Simulation summary

## MeOH adsorbed on bare Ge(111), with adatoms and rest atoms (2×2), coverage 0.60 per nm², intact
HSE06-D3//r2SCAN+rVV10 results
remark: the same calculation in r2SCAN+rVV10 missed its lab check
adsorption energy (negative if bound): -0.42 eV

## SiMe3(NHSiMe3) adsorbed on aminated monoclinic HfO2(001), with 3.8 bridging NH2 and 3.8 bridging OH per nm², coverage 0.95 per nm², intact
RPBE-D3//r2SCAN+rVV10 results
remark: not checked against measurements; the surface is metastable, as it has a lower form
adsorption energy (negative if bound): -0.97 eV

## hexafluoroacetylacetone (enol) adsorbed on bare wurtzite ZnO(10-10), coverage 0.75 per nm², intact
HSE06-D3//r2SCAN+rVV10 results
remark: not checked against measurements; at best metastable, as a reacted form is lower in r2SCAN+rVV10
adsorption energy (negative if bound): -1.93 eV

## WOCl4 on clean Mo(110), coverage 0.89 per nm², intact
r2SCAN+rVV10 results
remark: this method missed its lab check; partly dissociated, with a bond stretched by over 18%; at best metastable, as a reacted form is lower in r2SCAN+rVV10
adsorption energy (negative if bound): -5.50 eV